First-principles data

With r2SCAN on r2SCAN+rVV10 geometries, we obtain for a C atom (bonded to 3 H and N; C-N 1.46 Å; one of 7 alike) of intact adsorbed Zr(NMe2)4 on OH-terminated m-ZrO₂(-111) (4.5 bridging OH nm⁻²) (at a coverage of 0.75/nm²) (remark: a bond of the surface opens) a Bader charge on C in the ground state of 0.37 e, a Bader atomic charge q(C) in the core-hole final state, hole charge counted of -0.77 e, a number of electrons gained by the adsorbate on core-hole formation from Bader analysis, which overestimates the charge transfer of 0.15 and a max–min spread in initial-state C 1s chemical shifts among like atoms of 0.30 eV. Calculations on an O atom (bonded to 1 In, 1 Ga and 1 Zn; 3.24 Å from the defect) at an O vacancy (charge 0; the missing O was bonded to 1 Ga and 3 Zn; nearest metals Ga at 1.6 Å, Zn at 1.7 Å, Zn at 1.9 Å, Zn at 2.4 Å and Zn at 3.4 Å) in amorphous In-Ga-Zn-O (In:Ga:Zn = 2:1:3) with LAK on r2SCAN geometries (remark: such values missed their lab check; a learned potential made the glass) yield an electric quadrupole coupling constant C_Q of the O-17 nucleus of 5.32 MHz.